| Crystal | Symmetry | Case | Theory | Remark | Result |
|---|---|---|---|---|---|
| Hg3Se2Te | Cc | (010) surface, 6.7 Å film | r2SCAN | - | surface energy 0.18 J/m^2 |
| HgCdSeTe | P3m1, trigonal | Cl dopant on a Se site (Cl_{Se}) (site 1 of 3), 1 in every 9 substituted | WC | doubtful: it includes the strain energy of another functional's geometry | energy of substitution 0.19 eV |
| AlZr₄N₂ | Cmcm, orthorhombic | - | HSE06 | - | electronic density of states near the Fermi level (within about 0.4 eV) 0.326 states/eV per atom |
| Pd₆Ca₂Sb | C2/m, monoclinic | (001) face, 12.1 Å thick layer | LDA | - | electronic density of states near the Fermi level (within about 0.2 eV) 0.446 states/eV per atom |